First-principles data

Task: estimate the optB88-vdW//rev-vdW-DF2 result for adsorbed cyclo-CH₂CH₂CH₂CH₂CH₂CH₂ on the (111) surface of copper (remark: the same calculation in rev-vdW-DF2 missed its lab check on binding energies).
Answer: harmonic free energy of adsorption at 10 Pa (200 °C) 0.45 eV, harmonic free energy of adsorption at 10 Pa (300 °C) 0.67 eV and harmonic free energy of adsorption at 10 Pa (400 °C) 0.88 eV

Task: estimate the r2SCAN+rVV10 result for wz-AlN with a cation-site Nd concentration of 25% (zero stress, single Al₃₆Nd₁₂N₄₈ SQS, homogeneous polarization switching via the nonpolar h-BN-like phase) (remark: not checked against measurements).
Answer: switching barrier 318.9 meV per formula unit, energy of the reversed state relative to the start, with the dopants left in place 15.9 meV per formula unit and spontaneous polarization (half the charge switched along c) 115.1 μC/cm²

Task: estimate the DFT-r2SCAN result for W migration by the vacancy mechanism in Nb2N in P-31m (on Nb's site, paired with a vacancy of Nb).
Answer: Bader charge of W (at the transition state) 0.14 e, magnetic moment of W (at the transition state) 0.0 μB, relaxation volume (at the transition state) -1.6 Å³, shortest W-N distance (at the transition state) 1.99 Å and shortest W-Nb distance (at the transition state) 2.55 Å

Task: estimate the B3LYP-D4/C-PCM result for the third transition state in the aqueous cleavage of the Ta-O bond of TaO(OH)2-OTaO(OH)2 (a cluster model of Ta2O5) by HF2⁻ with NH4⁺ (3 further explicit waters, etchant at 1 mol/L, its parts already together, a path on which the metal first binds the new group; at this point: 3 H transfers).
Answer: Ta-O distance (bond to the leaving group) 2.005 Å and magnitude of the imaginary frequency 478 cm-1

Task: estimate the LAK on r2SCAN geometries result for a Ga atom (bonded to 5 O at 1.89 to 2.04 Å) in amorphous InGaZnO4 (cooled at 3 K/ps) (defect-free, quenched sample 3) (remark: such values missed their lab check; a learned potential made the glass; the sign means little, as η is near 1).
Answer: quadrupole coupling C_Q of ⁷¹Ga -8.5 MHz

Task: estimate the r2SCAN+rVV10 result for the reaction GeH4(g) → GeH3* + H* (dissociative adsorption; GeH3 goes to the Si atom and H to the As atom) at the two atoms of one dimer (bare Si and bare As) on clean Si(001)-(2×1) surface (2.36 nm² supercell).
Answer: zero-point correction to the activation barrier (from the adsorbed state) -0.08 eV, zero-point correction to the transition-state energy (relative to the separated reactants) -0.09 eV and zero-point correction to the adsorption energy before reaction -0.01 eV

Q: What does DFT-r2SCAN give for an O atom (bonded to 1 In and 2 Ga at 1.80 to 2.10 Å) in amorphous In-Ga-Zn-O (In:Ga:Zn = 1:2:1) (undefected host, quenched structure no. 1) (remark: such values missed their lab check; a learned potential made the glass)?
A: The quadrupole coupling C_Q of ¹⁷O is 3.81 MHz and the field-gradient asymmetry η is 0.46.

Task: estimate the harmonic transition-state theory on RPBE//rev-vdW-DF2 result for ligand dissociation Ir(C₂H₄)₂(acac)* → acac* + Ir(C₂H₄)₂* on the (111) facet of Ir (acac: acetylacetonate) (remark: it probably has a faster way to split; DFT didn't follow the whole path).
Answer: log10 of the backward rate constant in s⁻¹ (300 °C, per site at unit coverages) 2.6 and log10 of the reaction probability per collision from the gas (300 °C) -12.5

Q: What does one-shot HSE06 on r2SCAN+rVV10 orbitals and geometries give for a free-standing HfO₂ slab (parent phase: monoclinic P21/c, orientation: (011), cation layers: 8) (under +3% biaxial strain, clean surfaces) (remark: not checked against measurements; the k-mesh can miss a band edge)?
A: The ionisation energy (mean of both faces) is 7.09 eV, the electron affinity (mean of both faces) is 1.65 eV and the computed band gap (counting any surface states) is 5.44 eV.

Task: estimate the RPBE on rescaled rev-vdW-DF2 geometries result for a single Ge-for-Si substitution 1.9 Å under the mixed Co–Si termination of CoSi₂(110) (remark: the same calculation in rev-vdW-DF2 missed its lab check on pure metals).
Answer: substitution energy (Ge taken from solid Ge, Si returned to solid Si) 0.73 eV and segregation energy (from the like site 3.8 Å deep, negative if this site is favored) 0.00 eV

Q: What does transition-state theory on optB88-vdW//r2SCAN+rVV10 (no better than guessing on published processes) give for the initial uptake of HfCl4 after the inhibitor (dimethylamino)trimethylsilane (100 Pa; a full layer wherever it stays) on bare Co(0001) versus amorphous SiO2 with 4.1 OH per nm² (precursor at 10 Pa) (remark: r2SCAN+rVV10 missed its lab check on sticking probabilities; first steps on ideal surfaces, not a film's selectivity; one patch of a glass that a learned potential made; the slab has a lower form; this approach missed its lab check on selectivity; uptake on Co(0001) is rough; uptake on SiO2 may be too high)?
A: The log10 of the uptake rate on Co(0001) over that on SiO2 (150 °C) is 12.7 and the log10 of the uptake rate on Co(0001) over that on SiO2 (250 °C) is 11.2.

Task: estimate the ωB97M-V//ωB97X-D3(BJ) result for the gas-phase dissociation SnMeI⁻ → SnMe + I⁻ (remark: not checked against measurements).
Answer: dissociation energy at 0 K 1.17 eV

Task: estimate the collision theory for hard spheres 5 Å across result for the gas-phase oxidative addition IrCp(CO) + SiH2Cl2 → Ir(SiH2Cl)CpCl(CO) (remark: not checked against measurements; no saddle was found, and the real rate may be far lower; needs a change of spin, so may be far slower; may be far slower at low pressure).
Answer: log10 of an upper bound on the rate constant in cm³ molecule⁻¹ s⁻¹ (100 °C, singlet path, high-pressure limit) -9.6, log10 of an upper bound on the rate constant in cm³ molecule⁻¹ s⁻¹ (200 °C, singlet path, high-pressure limit) -9.5, log10 of an upper bound on the rate constant in cm³ molecule⁻¹ s⁻¹ (300 °C, singlet path, high-pressure limit) -9.5 and log10 of an upper bound on the rate constant in cm³ molecule⁻¹ s⁻¹ (400 °C, singlet path, high-pressure limit) -9.5

Task: estimate the HISS result for Ru on Zr's site in monoclinic ZrO2 in P21/c (net spin 0 μB at charge -2 and 1 μB at charge -3) (remark: a lower electronic state was found; one charge is never the lowest (negative U); such values missed their lab check).
Answer: vertical photoionization energy (electron release from charge -3) 2.89 eV

Task: estimate the optB88-vdW//rev-vdW-DF2 result for IrH(PF3)4 adsorbed on Si-terminated IrSi(011) (axes b < a < c) precovered with 5.1 Cl per nm² (1.57 nm² cell) (remark: a rough estimate, and no saddle).
Answer: energy to press the molecule through the layer, relative to the gas 0.30 eV

Task: estimate the r2SCAN+rVV10 result for wurtzite ZnO with Li on 8.33% of the cation sites and compensating vacancies on 4.17% of the O sites (stress-free, one quasi-random Zn44Li4O46 cell, single domain).
Answer: clamped-ion piezoelectric constant e33 -0.61 C/m², internal-strain part of the piezoelectric constant e33 1.92 C/m² and clamped-ion elastic constant C33 299 GPa